Simulation summary

Compound, Space group, System, Method, Remark, Result
Mg₄Sc₅Ni, P4/mmm, "(101) slab, 12.6 Å film", GGA-PBEsol, -, surface energy γ 1.28 J/m^2
Sr₂PtPd₃, R3̄m, "neutral vacancy on the palladium sublattice (VPd), 24-atom cell, from the pure elements", GGA-PBEsol, -, defect formation enthalpy ΔHf 1.82 eV
HfV₂O₆, C2/m, "antimony substituting for vanadium (Sb_V), 1 in 6", PBEsol+DMFT, -, largest paramagnetic-state d-shell local moment at long times 1.023 Bohr magnetons; max. instantaneous d moment 1.623 Bohr magnetons
La2Ag3CuAl4, P-4m2, "Ga substituting for Al (site 2 of 3), 5% Ga", HSE12s, -, D(E) averaged from about 0.4 eV below to about 0.4 eV above EF 0.534 states/eV per atom
MgHgPb₂P₄, I4̄, -, r²SCAN0, -, volume 26.0 Å³ per atom
MgCdSSe, P4/mmm, -, HISS, -, theoretical band-gap energy 0.91 eV
AgNi2GaF8, Cmmm, "(010) surface, 10.1 Å film", r²SCAN, -, surface energy γ 0.41 J/m^2
ScBiTe, P4/nmm, -, HSE, -, theoretical band-gap energy 0.00 eV
Lu2O3, R-3c, "(0001) surface, 9.8 Å film", HSE, -, VBM depth below vacuum 4.35 eV
CsMnInCl6, P312, -, HSE, -, formation energy per atom -1.61 eV/atom
Mg2Zn3SSe4, R3m, "Bi substituting for Mg (site 2 of 2), 1 in 8", GGA-PBEsol, "doubtful: the moment doesn't fit the electron count, so bands are partly filled on this k-mesh", total spin moment ms of the cell 0.779 Bohr magnetons; largest on-site spin moment 0.195 Bohr magnetons
Co, Fm3̄m, "substitutional calcium dopant (CaCo), 1 in 27", DFT-LDA, doubtful, total spin moment ms of the cell 39.68 Bohr magnetons
YScZnIn, F4̄3m, "(110) slab, 7.5 Å film", HSE12s, -, WF 3.88 eV
TaNbWMo, F4̄3m, "(110) slab, 4.5 Å film", GGA-PBEsol, -, WF 4.60 eV
AgBC₄N₄, P4̄3m, "fluorine substituting for carbon (FC), 1 in 12", r²SCAN, -, unit cell dimension a 5.742 Å; mean dopant–nearest-neighbour distance 1.326 Å; change in cell volume per atom -0.381 %
Ga₃Al₄P₆Sb, R3m, "neutral antimony antisite on the phosphorus site (SbP) (site 4 of 6), 42-atom cell, from the pure elements", r²SCAN+SOC, doubtful: it includes the strain energy of another functional's geometry, defect formation enthalpy ΔHf 0.91 eV